hexagonal lanthanum sesquioxide, vacancy–Si defect pair (V$_{\mathrm{O}}$–Si$_{\mathrm{La}}$), charge 0, spin 1/2, on the O site with 4 La at a mean 2.39 Å, about Cs symmetry, nucleus: La with 6 O at 2.33 to 2.83 Å, 3.87 Å from the atom with the most spin
functional: r²SCAN on HSE06 geometries
remark: hardly checked against measurements for such a metal; this charge is never the stable one; the orbital term is left out, and may be large; the isotropic part lacks core polarization
isotropic part of the ¹³⁹La hyperfine tensor: 194 MHz
b(¹³⁹La) (A∥ = a$_{iso}$ + 2b): 5.77 MHz